DFT results

crystal & system & functional & center-of-mass height h$_{COM}$ measured from the sheet midplane [Å] & in-plane c.m. offset from the middle of the defect [Å] & angle between the line from the molecule's O to the mean of its H and the normal that points away from the sheet [degrees] & net molecular charge (Bader) [e] & shortest H(molecule)–C(sheet) distance [Å] & longest intramolecular O-H bond length [Å] \\
\hline
one H2O molecule on free-standing graphene with a four-atom hole (one C and its three neighbours) & at its physisorption site & r2SCAN+rVV10 & 2.62 & 0.11 & 139 & -0.02 & 2.65 & 0.966 \\